Formula  Symmetry  Theory  Remark  E_f [eV atom⁻¹]
Sn2Zr2Se7Te  Pm  vdW-DF2  doubtful: it includes the strain energy of another functional's geometry  -0.66